{"compound": "tetragonal tetraberyllium boride", "space_group": "#129", "method": "GGA-PBEsol", "elastic constant C33 [GPa]": 316, "elastic constant C44 [GPa]": 175, "elastic constant C66 [GPa]": 110}
{"compound": "sulvanite copper niobium selenide", "space_group": "#215", "method": "GGA-PBEsol", "energy of formation [eV/atom]": -0.5}